According to r²SCAN molecular dynamics, the recoil ejection of H from the surface of HF-modified H:Si₀.₅Ge₀.₅(100)-(2×1) (4.9 added HF/nm², originally one H per dimer atom) (T = 0 K, cell area A = 1.22 nm², E_recoil = 3.967 eV, outward and ⊥ surface, H bound to 1 surface Ge, height −0.91 Å relative to the topmost atom, single trajectory) has a net upward shift of the hydrogen atom 2 fs into the trajectory of 0.54 Å, a net upward shift of the hydrogen atom 4.31 fs into the trajectory of 1.06 Å, a net upward shift of the hydrogen atom 7.27 fs into the trajectory of 1.55 Å, a net upward shift of the hydrogen atom 11.77 fs into the trajectory of 2.06 Å and a net upward shift of the hydrogen atom 17.25 fs into the trajectory of 2.50 Å. According to r²SCAN molecular dynamics, the recoil ejection of H from the surface of (100)-oriented Si (2×1 reconstruction, starting termination of one H per dimer atom, subsequent HF uptake of 3.4 nm⁻²) (T = 0 K, cell area A = 1.18 nm², E_recoil = 3.707 eV, outward and ⊥ surface, H bound to 1 surface Si, height −1.92 Å relative to the topmost atom, single trajectory) has a net upward shift of the hydrogen atom 2.14 fs into the trajectory of 0.53 Å, a net upward shift of the hydrogen atom 4.95 fs into the trajectory of 1.05 Å, a net upward shift of the hydrogen atom 9.2 fs into the trajectory of 1.56 Å, a net upward shift of the hydrogen atom 15.29 fs into the trajectory of 2.05 Å and a net upward shift of the hydrogen atom 23.26 fs into the trajectory of 2.53 Å.